Simulation summary

| crystal | symmetry | case | functional | remark | defect formation energy [eV] |
|---|---|---|---|---|---|
| GeHf2O8Ti | P2, no. 3 | neutral titanium self-interstitial, 36-atom supercell, referenced to the pure elements | r2SCAN+D3(BJ)-ATM | doubtful: it includes the strain energy of another functional's geometry | 0.65 |
| sodium molybdenum oxide (NaMoO2) | P-1, no. 2 | neutral sodium monovacancy (site 1 of 2), 32-atom supercell, referenced to the pure elements | r2SCAN+D3(BJ) | - | 1.34 |
| ordered AlP0.5As0.5 | P1, no. 1 | neutral phosphorus monovacancy (site 3 of 4), 32-atom supercell, referenced to the pure elements | DFT (PBEsol) | doubtful: it relaxed to a cell whose proportions differ from the given one's by over 8% | 3.85 |
| Al5As4Ga2Sb3 | R3m, no. 160 | neutral antimony-on-arsenic antisite (site 1 of 4), 42-atom supercell, referenced to the pure elements | r2SCAN meta-GGA | doubtful | 0.43 |
| intermetallic Ti2RhCo5 | I4/mmm, no. 139 | neutral rhodium monovacancy, 32-atom supercell, referenced to the pure elements | N12 | doubtful: it includes the strain energy of another functional's geometry | 2.63 |
| TiTa3 | P4/mmm | neutral Ta vacancy (next to 4 Ta and 4 Ti), 32-atom cell, Ti-rich | BEEF-vdW | doubtful: it includes the strain energy of another functional's geometry | 2.50 |
| Al3As6In4Sb | Cm, no. 8 | neutral arsenic monovacancy (site 3 of 6), 42-atom supercell, referenced to the pure elements | r2SCAN+rVV10 | doubtful: it includes the strain energy of another functional's geometry | 2.86 |
| Ti5N2 | P-1 | neutral Ti vacancy (site 2 of 3), 28-atom cell, N-rich | PET-MAD-S 1.6 (machine-learned potential) | - | 1.57 |
| CdZn6S7 | C2 | neutral Zn vacancy (site 3 of 3), 28-atom cell, from the pure elements | MACE-MPA-0 (machine-learned potential) | - | 3.53 |
| intermetallic HfTi5Ga6 | Immm, no. 71 | neutral gallium monovacancy (next to 4 Ga, 2 Hf and 6 Ti), 36-atom supercell, referenced to the pure elements | BEEF-vdW | doubtful: it includes the strain energy of another functional's geometry | 2.16 |
| vanadium molybdenum nitride (V3Mo5N8) | P-3m1, no. 164 | neutral molybdenum monovacancy (site 2 of 3), 32-atom supercell, referenced to the pure elements | HSE06 hybrid DFT | doubtful: it includes the strain energy of another functional's geometry | 1.65 |
| intermetallic ScTi2Al4 | I4/mmm, no. 139 | neutral hydrogen interstitial, 28-atom supercell, referenced to the pure elements | DFT (PBEsol) | - | -0.64 |